{"compound": "CaCrF5", "space_group": "P21/c", "method": "r²SCAN+U", "first-neighbor distance r(Cr–F) [Å]": 1.86, "first-neighbor distance r(Ca–F) [Å]": 2.21}
{"compound": "K₂PdBi₂", "space_group": "No. 63", "method": "r²SCAN+rVV10", "compression modulus [GPa]": 20}
{"compound": "BiAlS₃", "space_group": "No. 40", "method": "r²SCAN+rVV10 shifted to the HSE06 gap", "refractive index extrapolated to infinite wavelength": 2.62, "ε_inf": 6.89, "real part of the complex refractive index at 589 nm": 2.85, "long-wavelength refractive-index anisotropy": 0.060, "Δn(589 nm)": 0.070, "Abbe number (ν_d)": 9.0}
{"compound": "Ti₄TaPd₃", "space_group": "No. 47", "method": "r2SCAN meta-GGA", "11 component of the elastic stiffness tensor in Voigt notation [GPa]": 198, "12 component of the elastic stiffness tensor in Voigt notation [GPa]": 161, "13 component of the elastic stiffness tensor in Voigt notation [GPa]": 108, "22 component of the elastic stiffness tensor in Voigt notation [GPa]": 207, "23 component of the elastic stiffness tensor in Voigt notation [GPa]": 135, "33 component of the elastic stiffness tensor in Voigt notation [GPa]": 229}
{"compound": "GeSe", "space_group": "I4/m", "method": "r²SCAN+rVV10 shifted to the HSE06 gap", "calculated optical absorption onset relative to E_g [eV]": 0.29, "direct absorption onset at α = 10 μm⁻¹ [eV]": 2.15, "direct contribution to the absorption coefficient at 589 nm [per μm]": 7.7, "photovoltaic efficiency limit of a 0.5 μm film from direct optical transitions [%]": 21.5}
{"compound": "Hf₂ZrSnN", "space_group": "No. 63", "method": "r2SCAN meta-GGA", "g(E_F) [per eV per atom]": 0.46}
{"compound": "V₂Ni₆Cu", "space_group": "No. 136", "method": "r2SCAN meta-GGA", "ratio of absorption cross-section to particle volume for a small sphere suspended in water at wavelengths of 400 to 700 nm [μm²/μm³]": 7.7, "ratio of absorption cross-section to particle volume for a small sphere suspended in water at wavelengths of 700 to 1350 nm [μm²/μm³]": 2.7}
{"compound": "C₃₂H₂₄N₆O₂", "space_group": "No. 2", "method": "HSE06 hybrid DFT", "calculated E_gap [eV]": 3.92}
{"compound": "TlCoIrCl₆", "space_group": "No. 5", "method": "r²SCAN+U+rVV10", "splitting between the top valence band and the next same-spin band [eV]": 0.02}
{"compound": "Th₃Pd₄", "space_group": "No. 148", "method": "r2SCAN meta-GGA", "ħω_p [eV]": 2.59, "√⟨v_F²⟩ [×10⁵ m/s]": 2.90, "resistivity–mean free path product (ρλ) [×10⁻¹⁶ Ω m²]": 23.3, "lowest free-carrier plasma energy [eV]": 2.31, "largest principal value of ω_p [eV]": 3.07, "product of resistivity and electron mean free path along the most favourable axis [×10⁻¹⁶ Ω m²]": 17.7}
{"compound": "K3NbBr2Cl6", "space_group": "C2/m", "method": "r²SCAN+rVV10", "formation enthalpy [eV/atom]": -1.79}
{"compound": "La₂MoN₄", "space_group": "No. 14", "method": "r2SCAN meta-GGA", "average net Bader charge per La atom [e]": 1.98, "average net Bader charge per Mo atom [e]": 2.10, "average net Bader charge per N atom [e]": -1.51}
{"compound": "Rb₂PbMgCl₆", "space_group": "No. 225", "method": "r²SCAN+rVV10 shifted to the HSE06 gap", "direct absorption onset at α = 10 μm⁻¹ [eV]": 5.23, "direct contribution to the absorption coefficient at 589 nm [per μm]": 0.00, "photovoltaic efficiency limit of a 0.5 μm film from direct optical transitions [%]": 0.0}
{"compound": "Zr₆NiSe₂", "space_group": "No. 189", "method": "r2SCAN meta-GGA", "interband imaginary permittivity ε″ at 0.5 eV": 66, "interband imaginary permittivity ε″ at 0.75 eV": 40, "interband imaginary permittivity ε″ at 1 eV": 40, "interband imaginary permittivity ε″ at 1.25 eV": 39, "interband imaginary permittivity ε″ at 1.5 eV": 33, "interband imaginary permittivity ε″ at 2 eV": 22}
{"compound": "ZnSn2O5", "space_group": "Cmcm", "method": "r2SCAN meta-GGA", "Bader volume averaged over Zn sites [Å3]": 9.9, "Bader volume averaged over Sn sites [Å3]": 10.5, "Bader volume averaged over O sites [Å3]": 14.6}
{"compound": "C₃H₄KN₉O₃", "space_group": "No. 2", "method": "r²SCAN+rVV10", "electron occupation of the 3p subshell per potassium atom": 6.0, "centroid of the occupied K 3p PDOS (E_VBM = 0) [eV]": -10.52, "electron occupation of the 2p subshell per carbon atom": 2.4, "centroid of the occupied C 2p PDOS (E_VBM = 0) [eV]": -5.20, "electron occupation of the 2p subshell per oxygen atom": 4.6, "centroid of the occupied O 2p PDOS (E_VBM = 0) [eV]": -3.00}
{"compound": "Tm5Pt3", "space_group": "P63/mcm", "method": "r2SCAN meta-GGA", "R(450 nm) [%]": 55, "R(550 nm) [%]": 57, "R(633 nm) [%]": 58, "R(650 nm) [%]": 59}
{"compound": "Sc₄Rh₅Cu", "space_group": "No. 123", "method": "r2SCAN meta-GGA", "g(E_F) [per eV per atom]": 0.39}
{"compound": "RbBrCl", "space_group": "No. 139", "method": "r²SCAN+rVV10", "electric field gradient V_zz at Rb [×10²¹ V/m²]": 2.19, "EFG asymmetry parameter η at the Rb site": 0.00, "magnitude of C_Q(Rb) [MHz]": 7.06, "maximum rubidium nuclear quadrupole resonance (NQR) frequency [MHz]": 3.53, "electric field gradient V_zz at Br [×10²¹ V/m²]": 88.2, "EFG asymmetry parameter η at the Br site": 0.00}
{"compound": "SrCa₃Se₄", "space_group": "No. 123", "method": "r²SCAN+rVV10", "electric field gradient V_zz at Sr [×10²¹ V/m²]": 1.93, "EFG asymmetry parameter η at the Sr site": 0.00, "magnitude of C_Q(Sr) [MHz]": 14.2, "maximum strontium nuclear quadrupole resonance (NQR) frequency [MHz]": 2.37}
{"compound": "Sr3GaSb3", "space_group": "Cmce", "method": "r²SCAN+rVV10 shifted to the HSE06 gap", "calculated optical absorption onset relative to E_g [eV]": 0.59, "direct absorption onset at α = 10 μm⁻¹ [eV]": 1.75, "direct contribution to the absorption coefficient at 589 nm [per μm]": 18, "photovoltaic efficiency limit of a 0.5 μm film from direct optical transitions [%]": 11.8}
{"compound": "La₄ScZn₅", "space_group": "No. 123", "method": "r2SCAN meta-GGA", "⟨μ_spin(Sc)⟩ within atomic spheres [Bohr magnetons]": 0.10}
{"compound": "RbMgPuTe₃", "space_group": "No. 11", "method": "r²SCAN+rVV10 shifted to the HSE06 gap", "refractive index extrapolated to infinite wavelength": 2.28, "ε_inf": 5.18, "real part of the complex refractive index at 589 nm": 2.47, "long-wavelength refractive-index anisotropy": 0.207, "Δn(589 nm)": 0.354, "direct absorption onset at α = 1 μm⁻¹ [eV]": 2.29}
{"compound": "MgMnB₄", "space_group": "No. 65", "method": "r2SCAN meta-GGA", "ħω_p [eV]": 0.54, "√⟨v_F²⟩ [×10⁵ m/s]": 1.25, "resistivity–mean free path product (ρλ) [×10⁻¹⁶ Ω m²]": 238, "lowest free-carrier plasma energy [eV]": 0.46, "largest principal value of ω_p [eV]": 0.58, "product of resistivity and electron mean free path along the most favourable axis [×10⁻¹⁶ Ω m²]": 191}
{"compound": "GeNb₂Se₆", "space_group": "No. 12", "method": "r²SCAN+rVV10", "average interband contribution to Im(ε) in the 800–2500 nm range": 9.5}
{"compound": "C₁₁H₁₄N₂OS", "space_group": "No. 2", "method": "r²SCAN+rVV10", "formation energy relative to the convex hull [meV/atom]": 131, "cohesive energy per atom [eV/atom]": 4.75, "density ρ [g/cm^3]": 1.39}
{"compound": "CrPaZrO₆", "space_group": "No. 163", "method": "r²SCAN+U", "average net Bader charge per Cr atom [e]": 1.94, "average net Bader charge per Pa atom [e]": 2.92, "average net Bader charge per Zr atom [e]": 2.62, "average net Bader charge per O atom [e]": -1.25}
{"compound": "Fr₂LiMoBr₆", "space_group": "No. 225", "method": "r²SCAN+U+rVV10", "maximum molybdenum nuclear quadrupole resonance (NQR) frequency [MHz]": 0.001, "electric field gradient V_zz at Br [×10²¹ V/m²]": 27.0, "EFG asymmetry parameter η at the Br site": 0.00, "magnitude of C_Q(Br) [MHz]": 202, "maximum bromine nuclear quadrupole resonance (NQR) frequency [MHz]": 101}
{"compound": "SrCu4Bi", "space_group": "F-43m", "method": "r2SCAN meta-GGA", "ratio of absorption cross-section to particle volume for a small sphere suspended in water at wavelengths of 400 to 700 nm [μm²/μm³]": 14, "ratio of absorption cross-section to particle volume for a small sphere suspended in water at wavelengths of 700 to 1350 nm [μm²/μm³]": 3.2}
{"compound": "C₁₃H₉CoNO₅", "space_group": "No. 15", "method": "r²SCAN+rVV10", "electron DOS effective mass [m0]": 2.5, "effective conduction band density of states (300 K) [cm⁻³]": 9.7e+19, "energy of the next same-spin conduction band above the lowest conduction band [eV]": 0.00, "energy separation to the opposite-spin conduction band minimum [eV]": 0.27, "hole effective mass [m0]": 8.1, "valence-band density-of-states effective mass [m0]": 5.7}
{"compound": "YHfCu₁₀", "space_group": "No. 47", "method": "r2SCAN meta-GGA", "g(E_F) [per eV per atom]": 0.62}
{"compound": "LaNb₂Ru₂", "space_group": "No. 139", "method": "r2SCAN meta-GGA", "perceptual lightness L*": 78, "CIE a*": 1, "b*": 1, "C* value in CIELAB color space": 1}